Computed values

Rh(001)/Pca2_1-Hf$_{0.5}$Zr$_{0.5}$O$_2$(001)/Rh(001) junction in short circuit, 8 cation planes thick, ordered alloy, fcc Rh strained to fit the film, abrupt single-domain model, polarization counted from cubic fluorite, at the interface that the polarization points toward by r2SCAN+rVV10 (remark: not checked against measurements; the electrode is strained by up to 6.2%; an electrode reconstructed) => density of atomic contacts across the interface between film-side Hf and electrode-side Rh 15.1 per nm², minimum distance between Hf in the film and Rh in the electrode 2.81 Å, average Hf(film)–Rh(electrode) bond length 3.06 Å